Computed values

DFT-HSE06 gives a (11-20)-oriented film of AlBAs$_2$ (film thickness ~9 Å, {110}-oriented with respect to the parent cubic axes) an IP of 5.4 eV. DFT-PBE predicts that a (0001) film of Al2O3 (about 9 Å thick, with In for the outermost Al) has an IP of 4.4 eV. r2SCAN+D3(BJ) predicts that a two-dimensional crystal of trigonal ZrMo$_2$O$_8$ (P-3m1) (1 ML) has an IP of 9.2 eV. DFT-PBEsol predicts that a (101) film of GeO2 (about 7 Å thick, with Se for the outermost O) has an IP of 5.2 eV. PBE+D3(BJ) predicts that a two-dimensional crystal of monoclinic ordered Bi$_2$S$_{0.5}$Se$_{2.5}$ (Pm) (1 ML) (remark: doubtful) has an IP of 5.9 eV. DFT-PBE gives the (100) surface plane of tetragonal ordered NaCl$_{0.2}$Br$_{0.8}$ (I4/mmm) (thickness t = 6.3 Å) an IP of 5.7 eV. DFT (LDA) predicts that the (001) surface plane of scheelite-type SrWO$_4$ (thickness t = 8.9 Å) has an IP of 7.3 eV. DFT-PBE predicts that a (111)-oriented film of Mg$_2$Sn (≈12 Å thick, Mg → Ca substitution at the outermost Mg sites) has an IP of 2.0 eV. DFT-PBE predicts that a two-dimensional crystal of ordered InSe$_{0.5}$S$_{0.5}$ (remark: doubtful) has an IP of 6.3 eV. DFT (LDA) predicts that the (110) surface plane of rock salt ScN (thickness t = 9.6 Å) has an IP of 3.8 eV. DFT-PBE predicts that a sheet of SnHfO3 (R-3) (1 layer) has an IP of 5.5 eV. DFT-PBEsol predicts that a two-dimensional crystal of In$_3$Al$_2$GaSe$_4$Te$_2$ has an IP of 5.5 eV.